Simulation summary

With PET-MAD, in a cluster expansion on structures that the potential relaxed and DFT didn't, we obtain for chalcopyrite MgSiAs$_2$ (space group I$\bar{4}$2d) (pair: Mg Si) a disordering temperature by a learned potential's cluster expansion of 2430 K, a temperature of full disorder by a learned potential's cluster expansion of 2470 K, a share of antisites at 1000 K by a learned potential's cluster expansion of 0.0 % and an ordering energy by a learned potential's cluster expansion of 105 meV per atom. Calculations on Mg$_2$Cu$_3$Zn (space group R$\bar{3}$m) (pair: Cu Zn) with PET-MAD, in a cluster expansion on structures that the potential relaxed and DFT didn't yield a disordering temperature by a learned potential's cluster expansion of 190 K, a temperature of full disorder by a learned potential's cluster expansion of 200 K, a share of antisites at 1000 K by a learned potential's cluster expansion of 75 % and an ordering energy by a learned potential's cluster expansion of 11 meV per atom.